{"compound": "cubic GeSi₇", "space_group": "P-43m", "system": "+1.2% isotropic strain within the (001) plane", "method": "r²SCAN", "V/N [Å^3/atom]": 20.7}
{"compound": "tetragonal lithium indate", "system": "+1.5% isotropic strain within the (001) plane", "method": "PBEsol+D3(BJ)", "remark": "doubtful", "mh* (harmonic average over directions) [mₑ]": 1.335}
{"compound": "Ge2BiSbTe5", "space_group": "R3m", "system": "+4.5% shear strain between [11-20] and [0001]", "method": "r2SCAN+rVV10", "calculated direct gap Eg,dir [eV]": 0.278}
{"compound": "spinel cadmium thiochromite", "space_group": "Fd-3m", "system": "opposite spins on successive (001) layers", "method": "GGA-PBE", "calculated band gap Eg [eV]": 1.10, "experimental value": "CdCr2S4 (spinel, Fd-3m): optical gap = 1.57 eV (optical measurements)"}
{"compound": "rhombohedral GeNi₄Si₃", "space_group": "R3", "method": "GGA-PBEsol", "V/N [Å^3/atom]": 11.5}
{"compound": "tetragonal FeMn₂Ni", "space_group": "P4mm", "method": "GGA-PBEsol", "remark": "doubtful", "density of states N(E) averaged over approximately EF ± 0.2 eV [states/eV per atom]": 1.146, "mean carrier speed at the Fermi energy [10⁵ m/s]": 2.915, "spin polarisation of the electronic states near the Fermi level [%]": 20.58, "largest local spin magnetic moment μ_spin [Bohr magnetons]": 1.760}
{"compound": "orthorhombic TiW₄", "space_group": "Fmmm", "system": "-0.8% isotropic strain within the (001) plane", "method": "GGA-PBEsol", "density of states N(E) averaged over approximately EF ± 0.2 eV [states/eV per atom]": 0.675, "energy difference ΔE with respect to the unstrained lattice [meV per atom]": 3.345, "mean in-plane normal stress in the tension-positive convention [GPa]": -4.151}
{"compound": "tetragonal strontium aluminum tantalate", "space_group": "P4/mmm", "method": "HSE06@PBE", "calculated direct gap Eg,dir [eV]": 3.547}
{"compound": "LiInSe2", "space_group": "P-4m2", "method": "GGA-PBEsol", "enthalpy of formation [eV per atom]": -0.83}
{"compound": "orthorhombic BaHfInSi₂", "space_group": "Cmmm", "system": "under an applied pressure of 0.5 GPa", "method": "PET-MAD-S 1.6 (machine-learned potential)", "V/N [Å^3/atom]": 23.9}
{"compound": "Li2HfF6", "space_group": "P-31m", "method": "GGA-PBE", "minimum optical phonon frequency ω_min at the Γ point (imaginary modes negative) [cm^-1]": 162.1, "orientationally averaged electronic relative permittivity εr,∞": 2.264, "directionally averaged long-wavelength refractive index": 1.505, "double refraction (ne − no)": 0.009}
{"compound": "WMoS4", "system": "sheet", "method": "GGA-PBE", "calculated direct gap Eg,dir [eV]": 1.714}
{"compound": "tetragonal Cl₅Cs₃Ni", "space_group": "I4/mcm", "method": "GGA-PBEsol", "largest local spin magnetic moment μ_spin [Bohr magnetons]": 1.395}
{"compound": "orthorhombic BiNaO₆Zr₂", "space_group": "Pmm2", "method": "HSE06@PBE", "calculated band gap Eg [eV]": 4.64}
{"compound": "TiV3O8", "space_group": "C2/m", "system": "+2.25% shear strain between [100] and [010]", "method": "MS2", "density of states N(E) averaged over approximately EF ± 0.4 eV [states/eV per atom]": 0.330, "spin polarisation of the electronic states near the Fermi level [%]": 99.54, "largest local spin magnetic moment μ_spin [Bohr magnetons]": 1.059}
{"compound": "orthorhombic Au₂KLiS₂", "space_group": "Amm2", "system": "biaxially strained by +1.6% in the (001) plane, cell otherwise fixed", "method": "r2SCAN+D3(BJ)-ATM", "remark": "without LO-TO splitting", "highest phonon wavenumber at q = 0 (without LO–TO splitting) [cm^-1]": 335}
{"compound": "cubic zinc monosulfide", "method": "GW (G₀W₀@PBE)", "calculated band gap Eg [eV]": 3.12, "experimental value": "band gap = 3.6 eV (sphalerite, at Γ)"}
{"compound": "orthorhombic C₂Ge₂NbSi₃", "space_group": "Amm2", "system": "under an applied pressure of 2.5 GPa", "method": "GGA-PBEsol", "V/N [Å^3/atom]": 15.3}
{"compound": "hexagonal Bi₂PbSn", "space_group": "P-6m2", "method": "GGA-PBE", "mean carrier speed at the Fermi energy [10⁵ m/s]": 7.130}
{"compound": "Hf₃SSe₅", "system": "two-dimensional crystal", "method": "LDA", "VBM depth below vacuum [eV]": 5.66}
{"compound": "monoclinic Ga₂O₈Sc₂Si", "space_group": "C2/m", "method": "GGA-PBEsol", "density ρ [g/cm3]": 4.266, "⟨dNN⟩ [Å]": 1.844, "lattice constant a [Å]": 12.73, "b lattice parameter [Å]": 3.040, "lattice parameter c [Å]": 9.544, "cell angle beta (conventional cell) [°]": 125.7}
{"compound": "BrClP₂Zr₂", "system": "two-dimensional crystal, in-plane εxx = εyy = +2%", "method": "HSE", "remark": "doubtful: the step to a band edge, which was taken from another method's bands, may not hold here", "electron affinity [eV]": 3.63}
{"compound": "monoclinic GeHfO₆Pb", "space_group": "P2", "method": "LAK", "remark": "doubtful", "mh* (harmonic average over directions) [mₑ]": 4.281}
{"compound": "orthorhombic Ge₂N₂O", "space_group": "Cmc2₁", "system": "biaxially strained by -3.6% in the (100) plane, cell otherwise fixed", "method": "LDA", "electron effective mass [mₑ]": 0.33}